Simulation summary

Task: estimate the rev-vdW-DF2 result for the band of the symmetric P-H stretch of PH2 bonded to Si (one mode per cell) at the reacting site after the step PH3(g) → PH2* + H* (at an adatom and the nearest rest atom (bare Si and bare Si)) on clean Si(111)-2×2 with adatoms (A_cell = 1.5 nm²) (remark: the product may have lower forms).
Answer: average length of the bonds undergoing the stretching vibration 1.437 Å

Task: estimate the rev-vdW-DF2 result for the band of the antisymmetric Si-O stretch of O bonded to two Si (one mode per cell) at the reacting site before the step O-H* + O-SiCl3* → (O)2SiCl2* + HCl (earlier: SiCl4 binds at O-H and loses Cl as HCl) on amorphous SiO2 with 4.1 OH per nm² (1.5 nm² cell) (remark: one small patch, and a learned potential made the glass).
Answer: average length of the bonds undergoing the stretching vibration 1.639 Å